Computed values

According to HSE06 hybrid DFT, an O atom (bonded to 1 H at 1.01 Å, 1 Ga at 1.89 Å and 1 In at 2.19 Å; bonded to the added H; 4.7 Å into the amorphous InGaZnO4 from the interface) at Al on Ga's site with added H (charge +1; 6.3 Å into the amorphous InGaZnO4 from the interface) in a stack of model 2 of the amorphous SiO$_{2}$/amorphous InGaZnO$_{4}$ heterostructure (remark: one small model of the interface; includes a wider rearrangement of the stack) has a ground-state intrinsic atomic orbital (IAO) charge on the oxygen atom of -0.74 e. According to HSE06 hybrid DFT, an added O atom (bonded to 1 Ga at 1.89 Å, 1 Zn at 2.02 Å and 2 In at 2.20 to 2.36 Å; 6.4 Å into the amorphous InGa3Zn2O8 from the interface) at interstitial O (charge 0; 6.4 Å into the amorphous InGa3Zn2O8 from the interface) in a stack of amorphous InGa$_{3}$Zn$_{2}$O$_{8}$ capped with amorphous Al$_{2}$O$_{3}$ (remark: one small model of the interface; includes a wider rearrangement of the stack; atoms move off their sites) has a ground-state intrinsic atomic orbital (IAO) charge on the oxygen atom of -0.92 e. According to HSE06 hybrid DFT, an O atom (bonded to 1 H at 1.00 Å and 1 Si at 1.61 Å with an angle of 112°; bonded to the added H; 2.0 Å into the amorphous SiO2 from the interface) at interstitial H (charge -1; 1.2 Å into the amorphous SiO2 from the interface) in a stack of SiO$_{2}$ on (1$\bar{1}$00) 4H-SiC (remark: one small model of the interface; its carriers may lie in a trap of the stack's own; the H stays a proton, with its electrons on the stack's own atoms) has a ground-state intrinsic atomic orbital (IAO) charge on the oxygen atom of -0.87 e. At the HSE06 hybrid DFT level, an O atom (bonded to 2 Si at 1.63 to 1.66 Å with an angle of 130°; 3.4 Å from the defect's centre; 0.8 Å into the amorphous SiO2 from the interface) at a Si dangling bond (backed by three Si) (charge 0; spin moment 1 μB; 0.8 Å into the Si0.75Ge0.25 from the interface) in a stack of SiO$_{2}$ on Si$_{0.75}$Ge$_{0.25}$(001) biaxially strained to the Si lattice constant (remark: one small model of the interface; the alloy is an ordered stand-in) shows a ground-state intrinsic atomic orbital (IAO) charge on the oxygen atom of -0.89 e. According to HSE06 hybrid DFT, an O atom (bonded to 2 Si at 1.63 to 1.64 Å with an angle of 135°; 2.8 Å from the defect's centre; 4.4 Å into the amorphous Si4O5N2 from the other interface) at an O vacancy (charge 0; 4.2 Å into the amorphous Si4O5N2 from the interface) in a stack of Si$_{4}$O$_{5}$N$_{2}$/Si(001) stack (remark: one small model of the interface) has a ground-state intrinsic atomic orbital (IAO) charge on the oxygen atom of -0.91 e.